Task: estimate the DD-PBE0 on HSE06 geometries result for the (Ga_Si + S_O) complex in α-quartz silica (charge 0, spin 1/2, about C1 symmetry, nucleus: O with 2 Si at 1.59 to 1.62 Å, 3.02 Å from the atom with the most spin).
Answer: isotropic ¹⁷O hyperfine coupling a -3.59 MHz, axial ¹⁷O hyperfine coupling b (A∥ = a + 2b) -4.09 MHz, quadrupole coupling eQVzz/h of ¹⁷O -5.47 MHz and net spin on the atom (in its Voronoi cell) 0.022 electrons

Q: What does r2SCAN ΔSCF on r2SCAN+rVV10 geometries give for an I atom (bonded to Ge of the surface) of reacted HI (split into I (on Ge) and H (on Ge)) on bare Ge(100), with buckled dimers (p(2×2)) (coverage 0.78 per nm²) (remark: its lab check passed, but had no case like this; other products may be lower)?
A: The core-level I 3d5/2 binding energy (from the vacuum level of the adsorbate-free surface, calibrated to one measured line) is 623.97 eV.

Task: estimate the DFT (r2SCAN) result for an extra F atom in amorphous Ru70Ta30 (in one cell, at the most stable site, with nearby atoms Ta 2.08, Ta 2.10, Ru 2.33, Ru 2.35 Å away) (remark: a learned potential made the glass).
Answer: Bader charge of F -0.80 e, rough partial volume of F 7.9 Å³ and largest displacement of a host atom (one of Ta) 0.93 Å

Q: What does rev-vdW-DF2 give for atomic Cl adsorbed on Co/Si-terminated CoSi(100) precovered with 10.2 O per nm² (1.17 nm² cell) (remark: this method missed its lab check on clean surfaces; the surface itself rearranges; the layer rearranges into a lower form than its reference; may include a further rebuilding of the surface)?
A: The adsorption energy (negative if bound) is -3.28 eV and the change in adsorption energy from the clean surface (positive if weaker) is 0.17 eV.

Task: estimate the DFT (r2SCAN) result for an O atom (bonded to 1 In and 2 Ga; 3.10 Å from the defect) at an O vacancy (charge 0; the missing O was bonded to 1 In and 2 Ga; nearest metals Ga at 1.5 Å, In at 1.9 Å, Ga at 2.4 Å, Ga at 3.3 Å and Ga at 3.7 Å) in a-In–Ga–Zn–O with cation ratio In:Ga:Zn = 2:3:1 (remark: such values missed their lab check; a learned potential made the glass).
Answer: quadrupole coupling C_Q of ¹⁷O 6.62 MHz and field-gradient asymmetry η 0.83

Task: estimate the PBEsol ΔSCF on r2SCAN geometries result for an added O atom (bonded to 1 Al at 1.82 Å and 2 Hf at 2.00 to 2.13 Å; 1.8 Å into the amorphous HfO2 from the electrode's outer plane) at interstitial O (1.8 Å into the amorphous HfO2 from the electrode's outer plane) in a stack of Ti₃AlC(001)–amorphous HfO₂–Ti₃AlC(001) junction (remark: atoms' shifts narrowly missed their lab check; one small model of the interface; the stack's own moments are left out; the shift's zero is unsure by a few tenths of an eV).
Answer: core-level O 1s binding-energy shift (relative to the mean line 3 to 5.5 Å from the metal in the amorphous HfO2 without the defect) -0.40 eV, initial-state part of the O 1s shift (relative to the mean line 3 to 5.5 Å from the metal in the amorphous HfO2 without the defect) -0.31 eV and final-state (screening) part of the O 1s shift (relative to the mean line 3 to 5.5 Å from the metal in the amorphous HfO2 without the defect) -0.09 eV

Q: What does DFT (r2SCAN) give for an O atom (bonded to 1 In, 1 Ga and 1 Zn; 3.03 Å from the defect) at an O vacancy (charge +2; the missing O was bonded to 1 In, 1 Ga and 2 Zn; nearest metals Zn at 2.2 Å, Ga at 2.3 Å, Zn at 2.4 Å, In at 2.6 Å and Zn at 3.4 Å) in a-In–Ga–Zn–O with cation ratio In:Ga:Zn = 2:1:3 (remark: not checked against measurements; a learned potential made the glass; without the cell's charged background, about 0.2 eV higher per unit of positive charge; with the core hole its sign may differ)?
A: The initial-state O 1s binding-energy shift (relative to its element's mean in the defect-free film) is 0.27 eV and the initial-state O 1s binding-energy shift (relative to the same atom without the defect) is 0.54 eV.

Task: estimate the DFT (r2SCAN) result for V segregated at the Σ7 (213̄0)[0001] symmetric tilt grain boundary in hcp Ru (solute concentration at the boundary of 1 atom/0.61 nm²) (remark: not checked against measurements; the host has moments that may be an artifact).
Answer: free-surface segregation energy from a substitutional site in bulk Ru (negative if bound) (solute at its most stable site on either fracture surface) -0.42 eV

Q: What does DD-RSH-CAM give for the point defect Ru_Zn in zinc blende ZnS (F4̄3m, no. 216)?
A: The emission width at 300 K (hole capture at charge -1) is 0.28 eV.

Task: estimate the r2SCAN ΔSCF on r2SCAN+rVV10 geometries result for a surface Ta atom (bonded to 5 N, and to I of the adsorbate; 0.6 Å below the adsorbate-free surface's top heavy atom; one of 4 alike) beside reacted SiI4 (split into I2Si (on Ta) and 2 × I (on Ta)) on clean cubic TaN(100) in a distorted geometry (adsorption density 0.65 nm⁻²) (remark: its lab check passed, but had no case like this; the thin slab distorts; the surface is metastable, as it has a lower form; the slab is probably too thin, so it may be 0.4 eV off; other products may be lower).
Answer: core-level Ta 4f7/2 binding-energy shift (relative to the substrate's own line) -0.06 eV, initial-state part of the Ta 4f7/2 shift (relative to the substrate's own line) -0.13 eV and final-state (screening) part of the Ta 4f7/2 shift (relative to the substrate's own line) 0.07 eV

Task: estimate the r2SCAN+rVV10 result for a (111)-oriented SrTiO₃/BaZrO₃ perovskite superlattice (fully relaxed I4̄ cell, repeat of 1 + 1 cation layers) (remark: not checked against measurements; its symmetry isn't settled).
Answer: mean bond length of Sr 2.829 Å, shortest bond of Sr 2.711 Å, effective coordination number of Sr 11.2, largest displacement of Sr from its ideal site 0.00 Å, mean bond length of Ba 2.856 Å and shortest bond of Ba 2.786 Å

Q: What does DFT (r2SCAN) give for the point defect Heᵢ in tetragonal tantalum (P4₂/mnm, no. 136) (other low-energy He position, CN = 4 (Ta), 1.88 Å to the nearest regular Ta lattice site)?
A: The vibrational energy ħω of He in the fixed host (lowest of three modes) is 42 meV, the vibrational energy ħω of He in the fixed host (middle of three modes) is 51 meV and the vibrational energy ħω of He in the fixed host (highest of three modes) is 59 meV.

Task: estimate the LC-ωPBE-D3(BJ)/SMD//B3LYP-D4 result for H₃PO₄-induced splitting of Sn(OH)₃-OSn(OH)₃ (SnO₂ model cluster) at its Sn–O bond under aqueous conditions (no explicit water beyond the model, etchant concentration 1 mol·L⁻¹, initial binding of the new group at the metal) (remark: this method missed its lab check; includes the metal's uptake of water; the metal may hold too few waters; forms with a further bridge, which can be much lower, were left out).
Answer: Gibbs energy of the third intermediate relative to the separated reactants (with the bond whole and a new group other than water on the metal, 25 °C) -33.8 kJ/mol and Gibbs energy of the product complex relative to the separated reactants (25 °C) -17.4 kJ/mol

Q: What does rev-vdW-DF2 give for the acetylacetonato complex Rh(acac)(CO) adsorbed on the (100) face of rhodium (acac: acetylacetonate) (remark: this method missed its lab check)?
A: The formation energy (against Rh(s), CH4(g), H2O(g) and H2(g)) is 4.93 eV.

Q: What does r2SCAN+rVV10 give for hexafluoroacetylacetone (enol) adsorbed on Si(110), with one H on each top Si atom (coverage 0.80 × 10¹⁴ cm⁻², molecular state) (remark: at best metastable, as a reacted form is lower in r2SCAN+rVV10)?
A: The net Bader charge on the adsorbate is -0.05 e and the vacuum level shift on adsorption is 0.04 eV.

Q: What does HSE06-D3(BJ)//r2SCAN+rVV10 give for the etch step (*Si)Si(OH)3 + H2O(g) → *SiH + Si(OH)4(g) (H2O breaking the last Si-Si back bond; once the site has reacted with 2 H2O) on hydrogen-passivated Si₀.₅Ge₀.₅(100)-2×1 surface with a single H bonded to every dimer atom (at the Si initially coordinated to three O (1.63, 1.64, 1.64 Å) and one Si (2.35 Å), cleavage of its 2.35 Å bond, 1.22 nm² surface cell) (remark: r2SCAN+rVV10 missed its lab check on barriers; one random arrangement of the alloy)?
A: The activation barrier (from the adsorbed state) is 1.32 eV and the transition-state energy (relative to the separated reactants) is 0.91 eV.

Q: What does LAK ΔSCF on r2SCAN geometries give for a metal with a share of the trapped electrons at an O vacancy (charge 0) in a-In–Ga–Zn–O with cation ratio In:Ga:Zn = 3:2:1 (remark: not checked against measurements; a learned potential made the glass; some sites aren't minima in HSE06; some sites include a lasting rearrangement of the glass)?
A: The core-level Ga 2p binding-energy shift (relative to its element's mean in the defect-free film, mean over 19 sites where that is Ga) is -0.50 eV, the core-level Ga 2p binding-energy shift (relative to its element's mean in the defect-free film, lowest of 19 sites where that is Ga) is -0.80 eV, the core-level Ga 2p binding-energy shift (relative to its element's mean in the defect-free film, highest of 19 sites where that is Ga) is -0.04 eV and the scatter (1σ) of the core-level Ga 2p binding-energy shift (over 19 sites where that is Ga) is 0.20 eV.

Q: What does RPBE at r2SCAN's lattice give for the point defect Li_Ga in β-gallium(III) oxide (C2/m, no. 12) (Cs-symmetric center with net charge +1 at a 4-coordinated gallium position) (remark: the ground state's spin is unsure)?
A: The mean distance from Li to 3 O neighbours (for the defect's Li) is 1.869 Å.

Q: What does RPBE//rev-vdW-DF2 give for the bond-breaking step that turns adsorbed PH₃ into adsorbed PH₂ plus hydrogen adatom on Co/Si-terminated CoSi₂(110)?
A: The activation barrier from the adsorbed reactant is 0.84 eV and the energy of the transition state relative to the gas-phase reactant is -0.07 eV.

Q: What does r2SCAN+rVV10 give for the band of the O-H stretch of hydrogen-bonded OH bonded to Ga and In (the lower in wavenumber of 2 such; one mode per cell) at the reacting site after the step O-H* + MoO2Cl2 → O-MoO2Cl* + HCl on amorphous InGaZnO4 with 6.9 OH per nm² (1.2 nm² cell) (remark: not checked against measurements; one small patch, and a learned potential made the glass; the product may have lower forms)?
A: The infrared intensity (per cell, field normal to the surface) is 17 km/mol.

Q: What does DFT (LDA) give for rocksalt BaO with 4 Ba replaced by Ca in a supercell of 16 formula units (stress-free P1 structure, one SQS configuration, axes of the pseudocubic cell with a ≤ b ≤ c) (remark: not checked against measurements; includes local shifts around the defects)?
A: The mean polar displacement of Ba along a is 0.038 Å, the mean polar displacement of Ba along b is 0.048 Å and the mean polar displacement of Ba along c is 0.165 Å.

Q: What does binary-encounter-Bethe (BEB) theory on G0W0 levels//ωB97X-D3(BJ) give for gaseous WI5 (name: tungsten pentaiodide) (remark: not checked against measurements)?
A: The peak total electron-impact ionization cross section is 34.6 Å² and the electron energy at the peak of the ionization cross section is 52 eV.

Q: What does LC-ωPBE-D3(BJ)/SMD//B3LYP-D4 give for the reaction in which H₂O₂ oxidises the Ge–Ge bond of the germanium model fragment Ge(OH)F₂-GeH₃ in an aqueous medium (3 further explicit waters, etchant at 1 mol/L, a second alternative to the lowest path found, multistep oxidation) (remark: this method missed its lab check; ωB97M-V's barriers for Ge and SiGe are far above those from measured etch rates)?
A: The Gibbs energy barrier at 25 °C (largest rise from the reactants or any minimum reached first) is 158.9 kJ/mol.

Q: What does r2SCAN on r2SCAN+rVV10 geometries give for a C atom (bonded to 3 H and B) of intact adsorbed BMe3 on bare (100) face of TiN (adsorption density 0.86 nm⁻²)?
A: The Bader charge of C (ground state) is -0.57 e.

Task: estimate the transition-state theory on HSE06-D3(BJ)//r2SCAN+rVV10 result for the reaction O-H* + InMe3 → O-InMe2* + CH4 (first ligand exchange) on hydroxylated (0001) surface of hexagonal La₂O₃ with 10.0 OH groups per nm² (lateral cell area of 1.20 nm²) (remark: r2SCAN+rVV10 missed its lab check on barriers).
Answer: log10 of the rate constant of crossing the barrier in s⁻¹ (from the adsorbed state, 100 °C) 1.9, log10 of the rate constant of crossing the barrier in s⁻¹ (from the adsorbed state, 200 °C) 4.1, log10 of the rate constant of crossing the barrier in s⁻¹ (from the adsorbed state, 300 °C) 5.5 and log10 of the rate constant of crossing the barrier in s⁻¹ (from the adsorbed state, 400 °C) 6.5

Task: estimate the r2SCAN+rVV10 result for a cluster of 5 Fe atoms on a WS₂ monolayer (lowest-energy structure found, unreacted with the surface) (remark: this method missed its lab check).
Answer: binding energy per atom against isolated adatoms (positive if bound) 1.02 eV, energy to detach one atom as an isolated adatom 1.55 eV, energy per atom relative to the bulk metal 2.22 eV and binding energy per atom against free atoms (positive if bound) 2.67 eV

Q: What does harmonic transition-state theory on RPBE//rev-vdW-DF2 give for the elementary step AlHCl₂* + * → AlHCl* + Cl* on NiAl(100) with Al termination?
A: The log10 of the forward rate constant in s⁻¹ (200 °C) is 11.3, the log10 of the forward rate constant in s⁻¹ (300 °C) is 11.6, the log10 of the forward rate constant in s⁻¹ (400 °C) is 11.8, the log10 of the backward rate constant in s⁻¹ (300 °C, per site at unit coverages) is 7.0 and the log10 of the reaction probability per collision from the gas (300 °C) is 0.0.

Task: estimate the DD-r2SCAN result for the (Ti_Hf + Nᵢ) complex in monoclinic hafnia (P2₁/c, no. 14) (total magnetization (μB): 0 for q = -1, 1 for q = -2, metastable minimum for q = -1) (remark: one charge is never the lowest (negative U); such values missed their lab check).
Answer: emission width at 0 K (electron capture at charge -1) 0.57 eV

Q: What does HSE06 ΔSCF on r2SCAN+rVV10 geometries give for a C atom (in a molecule with no bond to the surface; bonded to H, O and 2 C) of intact adsorbed iPrOH on amorphous Si₃N₄ with NH₂ and NH surface densities of 4.3 and 4.3 nm⁻², respectively (adsorption density 0.86 nm⁻²) (remark: not checked against measurements; one small patch, and a learned potential made the glass; the surface is metastable, as it has a lower form)?
A: The core-level C 1s binding-energy shift (relative to C bonded to H, O and 2 C in gaseous iPrOH) is -1.47 eV.

Q: What does HSE06 on r2SCAN geometries give for an O atom (bonded to 4 In at 2.18 to 2.38 Å) in amorphous In-Ga oxide (In:Ga = 2:1) (defect-free, quenched sample 4) (remark: such values missed their lab check; a learned potential made the glass)?
A: The quadrupole coupling C_Q of ¹⁷O is -3.26 MHz.

Task: estimate the DFT (r2SCAN) result for polar Pca2₁ HfO₂ containing La on 6.25% of cation sites together with compensating O-site vacancies on 1.56% of O sites (coherently strained (001) film, 0% biaxial, disorder represented by one Hf₃₀La₂O₆₃ quasirandom cell, single ferroelectric domain, 1-axis long, 3-axis parallel to the fluorite-referenced polarization) (remark: not checked against measurements).
Answer: elastic constant C44 90 GPa, elastic constant C55 78 GPa and elastic constant C66 115 GPa

Task: estimate the r2SCAN ΔSCF on r2SCAN+rVV10 geometries result for a C atom (in C4H10AlO; bonded to 3 H and Al) of reacted AlMe2(OiPr) (split into C4H10AlO (on Al and N) and CH3 (on Al)) on bare (101̄0) face of AlN (adsorption density 0.59 nm⁻²) (remark: not checked against measurements; other products may be lower).
Answer: core-level C 1s binding-energy shift (relative to C bonded to 3 H and Al in gaseous AlMe2(OiPr)) -0.88 eV, initial-state part of the C 1s shift (relative to C bonded to 3 H and Al in gaseous AlMe2(OiPr)) 0.26 eV and final-state (screening) part of the C 1s shift (relative to C bonded to 3 H and Al in gaseous AlMe2(OiPr)) -1.14 eV